Within optB88-vdW, cubic Cu1 Ga1 Y2(110) surface in Fm-3m, no. 225 (film thickness 9.9 Å) (remark: doubtful) is found to have a near-Fermi-level density of states (DOS, window half-width ≈ 0.2 eV) of 0.832 states/eV per atom.
tetragonal Pd4 Sb2 Y1(001) surface in P42/mnm, no. 136 (film thickness 10.8 Å) was studied in r2SCAN meta-GGA, where its near-Fermi-level density of states (DOS, window half-width ≈ 0.2 eV) equals 0.563 states/eV per atom.
monoclinic Ge2 Hf2 Ni1(010) surface in C2/m, no. 12 (film thickness 3.9 Å) was studied in BLYP, where its near-Fermi-level density of states (DOS, window half-width ≈ 0.2 eV) equals 0.743 states/eV per atom.
Within WC, the (110) surface of WCo2Al in P4/mmm (7.6 Å film) is found to have a near-Fermi-level density of states (DOS, window half-width ≈ 0.2 eV) of 0.946 states/eV per atom.
Sc3Te2Se2 in C2/m was studied in HSE06 hybrid DFT, where its near-Fermi-level density of states (DOS, window half-width ≈ 0.2 eV) equals 0.276 states/eV per atom.
Within rVV10, a film with its surfaces parallel to the (10-11) planes of B2 V1 (thickness: approx. 8 Å) is found to have a near-Fermi-level density of states (DOS, window half-width ≈ 0.2 eV) of 0.380 states/eV per atom.
Within DFT-LDA, the (110) surface of PtPdCu2 in Fm-3m (8.4 Å film) (remark: doubtful) is found to have a near-Fermi-level density of states (DOS, window half-width ≈ 0.2 eV) of 1.450 states/eV per atom.
Within MS-B86bl, tetragonal Ag3 Te2(001) surface in P-421m, no. 113 (film thickness 15.4 Å) is found to have a near-Fermi-level density of states (DOS, window half-width ≈ 0.2 eV) of 0.687 states/eV per atom.
Within WC, tetragonal As2 Ba1 Cu1 Mg1(100) surface in I-4m2, no. 119 (film thickness 6.3 Å) is found to have a near-Fermi-level density of states (DOS, window half-width ≈ 0.2 eV) of 0.356 states/eV per atom.
tetragonal Ag2 As1 Sb1 Sr1(100) surface in P4/nmm, no. 129 (film thickness 9.2 Å) was studied in r2SCAN+SOC, where its near-Fermi-level density of states (DOS, window half-width ≈ 0.2 eV) equals 0.522 states/eV per atom.
Within HSE06 hybrid DFT, orthorhombic Al1 N1 Zr3 in Cmcm, no. 63 is found to have a near-Fermi-level density of states (DOS, window half-width ≈ 0.2 eV) of 0.397 states/eV per atom.
Within BEEF-vdW, tetragonal Ni1 Ru4 V3(100) surface in I4/mmm, no. 139 (film thickness 10.5 Å) is found to have a near-Fermi-level density of states (DOS, window half-width ≈ 0.2 eV) of 1.074 states/eV per atom.
A film with its surfaces parallel to the (100) planes of Al1 Ca1 Zn1 (~9 Å thick, indexed on the ordered crystal's axes, outermost Al replaced by Mg) was studied in r2SCAN meta-GGA (remark: doubtful), where its near-Fermi-level density of states (DOS, window half-width ≈ 0.2 eV) equals 0.618 states/eV per atom.
Within r2SCAN meta-GGA, cubic Nb1 Rh1 Ru1 Sc1(110) surface in F-43m, no. 216 (film thickness 8.9 Å) is found to have a near-Fermi-level density of states (DOS, window half-width ≈ 0.2 eV) of 0.585 states/eV per atom.
Within DFT (PBEsol), tetragonal Co8 Mo1(101) surface in I4/mmm, no. 139 (film thickness 12.7 Å) (remark: doubtful) is found to have a near-Fermi-level density of states (DOS, window half-width ≈ 0.2 eV) of 1.303 states/eV per atom, a spin polarisation near the Fermi level of -52.32 % and a largest local spin magnetic moment μ_spin of 1.647 μ_B.
Within r2SCAN meta-GGA, tetragonal As2 Ca1 Fe1 Ni1(100) surface in I-4m2, no. 119 (film thickness 4.0 Å) (remark: not the ground state) is found to have a near-Fermi-level density of states (DOS, window half-width ≈ 0.2 eV) of 0.380 states/eV per atom, a spin polarisation near the Fermi level of 3.67 % and a largest local spin magnetic moment μ_spin of 2.700 μ_B.